DFT results

interstitial O in amorphous Ga-Zn oxide (Ga:Zn = 5:1), at a site where it rests at charge 0 as a peroxide ion, with O bonded to Ga at 2.00 Å, Zn at 2.32 Å, and O bonded to Ga at 1.89 Å, Ga at 1.93 Å by DFT (r2SCAN) (remark: a learned potential made the glass; not checked against measurements, and a related check on crystals missed; a single hole may be bound too weakly; one site in one model) -> E_c − ε(0/-) 1.11 eV, E_c − ε(-/2-) 1.75 eV, ε(0/-) − E_v 1.02 eV, ε(-/2-) − E_v 0.39 eV